[r2SCAN+rVV10] FrV5Te8 (space group C2/m): computed electronic band gap = 0.00 eV
[r2SCAN meta-GGA] CaMgPt2P2 (space group Pmc2_1): absolute value of the nuclear quadrupole coupling constant of magnesium = 3.79 MHz, Mg NQR frequency ν_NQR (highest line) = 1.08 MHz
[r2SCAN meta-GGA] NiAs (space group P-6m2): unscreened Drude plasma frequency ħω_p = 5.34 eV, unscreened plasma energy (minimum over polarisation directions) = 5.12 eV, lowest-energy plasmon = 20.06 eV, localised surface plasmon Q factor (−ε1/ε2) for 633 nm light = 0.62, solar energy absorption of an opaque layer = 34 %, fraction of daylight transmitted by a 10-nm-thick film = 35 %
[r2SCAN+rVV10] La2PdSb2 (space group P6_3mc): La 5d projected DOS at the Fermi level (states/eV per La atom) = 0.20, La 4f projected DOS at the Fermi level (states/eV per La atom) = 0.012, Pd 4d projected DOS at the Fermi level (states/eV per Pd atom) = 0.042, Sb 5s projected DOS at the Fermi level (states/eV per Sb atom) = 0.001, Sb 5p projected DOS at the Fermi level (states/eV per Sb atom) = 0.031